Calculated properties

formula, space group, system, functional, remark, result
A-La₂O₃, -, "complex of a Hf-for-La substitution and a Zr-for-La substitution, in its lowest form at each charge", HSE06, not checked against measurements, "hydrostatic strain-induced shift in formation energy for charge state q = 0 at ΔV/V = -1.5% -58 meV; hydrostatic strain-induced shift in formation energy for charge state q = 0 at ΔV/V = +1.5% 22 meV; E_form(ε_biax = -2%) − E_form(ε_biax = 0), (001) plane, q = 0 -442 meV; E_form(ε_biax = +2%) − E_form(ε_biax = 0), (001) plane, q = 0 266 meV; formation enthalpy change of the defect in charge state 0 with uniaxial loading along [100] to -1% strain, preferred orientation -85 meV; formation enthalpy change of the defect in charge state 0 with uniaxial loading along [100] to +1% strain, preferred orientation -64 meV"
hydroxylated α-Al₂O₃(0001) surface bearing 15.3 bridging OH per nm², -, "reaction O-H* + Ti(C5Me5)(OMe)3 → O-Ti(C5Me5)(OMe)2* + MeOH (first ligand exchange), 1.37 nm² cell", RPBE//r2SCAN+rVV10, not checked against measurements; other bonds change too, energy of the separated products relative to the separated reactants 1.54 eV; reaction energy from isolated reactants to adsorbed products (before desorption) 1.42 eV; energy cost of releasing the product molecule from the surface into the gas phase 0.12 eV
"HNMe2 adsorbed on hydroxylated MgO(111), with 13.1 bridging OH per nm²", -, "coverage 1.09 per nm², intact", rev-vdW-DF2//r2SCAN+rVV10, not checked against measurements, E_ads (negative for stable adsorption) -0.38 eV
second transition state in the aqueous cleavage of the B-N bond of B(NH2)2-NHB(NH2)2 (a cluster model of boron nitride) by HF2⁻, -, "3 further explicit waters, etchant at 1 mol/L, associative path; at this point: H transfer", ωB97M-V/SMD//B3LYP-D4, -, bond order (Wiberg) of the B–N linkage to the departing fragment 0.73; IAO-derived charge of the boron center 0.84 e; IAO charge q(N) of the leaving atom -0.78 e
"Mg,W-codoped polar orthorhombic ZrO₂ (Pca2₁) with 6.25% Mg and 6.25% W on the cation sites", -, "stress-free, one quasi-random Zr28Mg2W2O64 cell, uniform polarization reversal with the polar and spacer layers swapping roles", PBEsol, not checked against measurements; another path to the same state is lower, ferroelectric switching barrier 73.4 meV per formula unit
cubic ordered In₀.₂₅Al₀.₇₅P, P-43m, "Pt-for-In substitution, an ordered alloy", HSE06, -, photoluminescence linewidth at 300 K for recombination of a valence-band hole with the defect in charge state -1 0.27 eV
CH₃C* → CH₃* + C* on Co/Si-terminated CoSi₂(110), -, -, harmonic transition-state theory on r2SCAN+rVV10//rev-vdW-DF2, the same calculation in rev-vdW-DF2 missed its lab check on barriers, "log10 of the rate constant of the forward reaction in s⁻¹ at 200 °C -9.0; log10 of the rate constant of the forward reaction in s⁻¹ at 300 °C -5.1; log10 of the rate constant of the forward reaction in s⁻¹ at 400 °C -2.4; common logarithm of the rate constant of the back reaction in s⁻¹ per site, at 300 °C and unit coverages 1.1"
2H-WSe₂, -, "complex of a N-for-Se substitution and a Re-for-W substitution, 2H polytype, at the measured lattice, charge 0, Cs symmetry, local vibrational mode: the 2nd highest of 4", HSE06, -, harmonic vibrational frequency 574 cm-1
SnF₄(001), -, "ligand transfer F* + TiCl4 → Cl* + TiFCl3, which hands Cl to a top Sn atom (originally bonded to 6 F; already with 1 Cl in place of as many F), 1.65 nm² cell", rev-vdW-DF2//r2SCAN+rVV10, r2SCAN+rVV10 missed its lab check on barriers; a lower path may exist; the saddle may be that of another motion, "energy barrier from the adsorbed state 0.39 eV; relative energy of the transition state, with the separated reactants as zero 0.14 eV; reverse barrier height referenced to the adsorbed products 0.10 eV"
OH-terminated α-cristobalite SiO₂(101) bearing 4.9 single Si–OH groups per square nanometer, -, "V atom (in Cl2H2O2V; bonded to 2 O and 2 Cl, and to O of the surface) of the adsorbed product of the step O-VOCl2* + H2O → O-VCl2(OH)2* (earlier: VOCl3 binds at O-H and loses Cl as HCl), coverage 0.61 per nm²", r2SCAN ΔSCF on r2SCAN+rVV10 geometries, not checked against measurements; the product may have lower forms; less sure for a transition metal in a compound, initial-state contribution to the V 2p3/2 XPS shift relative to V bonded to O and 3 Cl in the isolated VOCl₃ molecule 0.81 eV
β-Si3N4(0001) with 6.0 NH2 and 6.0 NH per nm², -, "reaction N-H* + SiHMe3 → N-SiMe3* + H2 (first ligand exchange), 1.50 nm² cell", HSE06-D3(BJ)//r2SCAN+rVV10 with a CCSD(T) cluster correction, r2SCAN+rVV10 missed its lab check on barriers, "reaction barrier with respect to the adsorbed initial state 1.93 eV; energy of the activated complex with the isolated reactants taken as zero 1.53 eV; reverse activation barrier E_a,r with respect to the adsorbed products 2.44 eV; overall barrier E_b (biggest climb from any state to a downstream state, up to and including desorption) 1.93 eV"
initially clean Si(111)-(2×2) adatom–rest-atom surface after adsorption of 10.4 I atoms per nm², -, 1.53 nm² cell, r2SCAN+rVV10, "a rebuilt layer, which a real surface needn't reach", "Bader charge before modification (mean), lifted surface Si bonded to 4 added I 0.13 e; ⟨q_Bader⟩ after modification, lifted surface Si bonded to 4 added I 1.41 e"